Simulation summary

Calculations on PdPtS2 in I4_122, no. 98 with WC (remark: doubtful: it includes the strain energy of another functional's geometry) yield a mixing energy relative to PtS and PdS in the P42/mmc structure of -0.740 meV atom⁻¹.
With hybrid DFT (HSE06), we obtain for PdPt3S4 in Fmmm, no. 69 (remark: doubtful: it includes the strain energy of another functional's geometry) a mixing energy relative to PtS and PdS in the P42/mmc structure of -0.071 meV atom⁻¹.